La6AlTe2 (P-62m), (10-10) surface, 22.4 Å film by HSE06 -> theoretical bandgap energy 0.00 eV
Mg2O3V (Immm), neutral v(V) center, supercell of 48 atoms by PBEsol (remark: doubtful: the moment doesn't fit the electron count, so bands are partly filled on this k-mesh) -> total spin magnetic moment of the cell 1.74 μ_B, maximum local spin moment 2.040 μ_B
Cl6NaRb2Rh (P-3m1) by r2SCAN -> theoretical bandgap energy 2.09 eV
GaRhRuTa (I-4m2), (100) surface plane, t_film = 10.3 Å by r2SCAN -> workfunction 4.64 eV
CaPt3Al2 (P6/mmm) by r2SCAN+SOC -> DOS within ~0.4 eV of EF 0.284 states/eV per atom
Al7P2As5 (Imm2), neutral P-on-As antisite (site 1 of 3), 28-atom cell by HSE06 -> mean outward NN displacement Δr around the defect -0.061 Å, largest host-atom relaxation distance 0.067 Å
ordered Mg0.5Zn0.25Cd0.25S0.75Se0.25 (P4/mmm) by r2SCAN -> cell volume per atom 18.8 Å³ per atom
MgRhSb (F-43m) by PBEsol -> DOS within ~0.2 eV of EF 0.576 states/eV per atom, average electron speed at the Fermi level 7.301 10⁵ m/s, modulus of rigidity (Hill average) 37.29 GPa, E_Hill 100.2 GPa, single-crystal elastic constant C11 154.8 GPa, single-crystal elastic constant C12 82.91 GPa
HgSiTe4Tl2 (I-42m) by HSE06 -> theoretical smallest direct gap 0.859 eV, mh* (harmonic average over directions) 0.377 m_0
Au4Ba2GaGe3 (P-4m2), neutral V(Ba) center, pure-element reservoirs, 30-atom supercell by r2SCAN+SOC (remark: doubtful: it includes the strain energy of another functional's geometry) -> defect formation enthalpy ΔHf 3.93 eV
CaH2O2 (P-3m1), neutral V(H) center, pure-element reservoirs, 45-atom supercell by HSE06+D3(BJ) (remark: doubtful: it includes the strain energy of another functional's geometry) -> defect formation enthalpy ΔHf 3.12 eV
CSbTi2 (R-3m), neutral O(i) center, supercell of 28 atoms by HSE06 -> DOS within ~0.4 eV of EF 0.539 states/eV per atom